r2SCAN+rVV10 run on CaV2W4S12 in No. 162 finished: magnetic moment per atom = 0.0 μB per atom
Boltzmann equation in PET-MAD, on a structure that the potential relaxed and DFT didn't run on α-Al2O3, temperature: 300, grain: 20 finished: mean LTC in 20 nm grains at room temperature from Boltzmann transport calculations using a machine-learned force field = 12.04 W/(m·K)
B3LYP run on Ba2ZrTiO6 in No. 225 finished: formation energy from the elements = -3.5 eV atom⁻¹
r2SCAN, harmonic run on NaAgZn4Sc2O8 in No. 166 finished: min. optical phonon freq. at Γ (DFT-r2SCAN, neg. if imag.) = 31 1/cm, ω_max(Γ) (r2SCAN, no LO-TO splitting) = 690 1/cm, lowest wavenumber of the cell-doubling phonons calculated with r2SCAN (negative if imaginary) = 14 1/cm, most negative vibrational frequency with the r2SCAN meta-GGA (0 if all frequencies are real) = 0 1/cm, highest phonon frequency calculated with r2SCAN = 690 1/cm, r2SCAN phonon frequency averaged over all modes = 319 1/cm